formula; symmetry; system; functional; remark; result
Nb2IrAl5; C2/m; -; optB88-vdW; -; DOS within ~0.2 eV of EF 0.565 states/eV per atom
tetragonal ScMnRuGe2; I-4m2, tetragonal; -; r2SCAN+SOC; -; "DOS within ~0.2 eV of EF 0.359 states/eV per atom; largest local spin magnetic moment μ_spin 3.215 μ_B; largest orbital moment magnitude on any atom 0.023 μ_B"
cubic ordered Zr0.5Ti0.5Co; Fm-3m, cubic; -0.8% (111) biaxial strain; DFT (r2SCAN); -; "DOS within ~0.2 eV of EF 0.593 states/eV per atom; mean Fermi velocity ⟨vF⟩ 3.544 10⁵ m/s; spin polarization P close to the Fermi level 55.52 %; largest local spin magnetic moment μ_spin 1.427 μ_B; strain energy Es 1.614 meV/atom; ⟨σ∥⟩ (tension positive) -1.900 GPa"
tetragonal Mn5Te4; I4/m, tetragonal; FM ordering; DFT (r2SCAN); -; "DOS within ~0.2 eV of EF 0.392 states/eV per atom; spin polarization P close to the Fermi level -53.78 %; largest local spin magnetic moment μ_spin 4.275 μ_B"
cubic Ba2MoWO6; Fm-3m, cubic; -; MS2; doubtful: the cell isn't fully relaxed; "DOS within ~0.2 eV of EF 0.282 states/eV per atom; spin polarization P close to the Fermi level -4.05 %; largest local spin magnetic moment μ_spin 1.620 μ_B"
rhombohedral Sc4RuCu2Zn; R-3m, rhombohedral; same cell size and shape as Sc4RuPd2Zn; DFT-PBEsol; -; DOS within ~0.2 eV of EF 0.705 states/eV per atom
cubic VFeCoGa; F-43m, cubic; -; DFT (r2SCAN); doubtful; "DOS within ~0.2 eV of EF 0.618 states/eV per atom; mean Fermi velocity ⟨vF⟩ 2.095 10⁵ m/s; spin polarization P close to the Fermi level 57.29 %; largest local spin magnetic moment μ_spin 1.139 μ_B"
orthorhombic ordered Mg0.5Cd0.5; Pmma, orthorhombic; -; DFT (r2SCAN); -; "DOS within ~0.2 eV of EF 0.264 states/eV per atom; mean Fermi velocity ⟨vF⟩ 10.03 10⁵ m/s; Hill-averaged shear modulus GH 24.59 GPa; E_VRH 63.62 GPa; νH 0.294; vL (polycrystal) 3.931 km/s"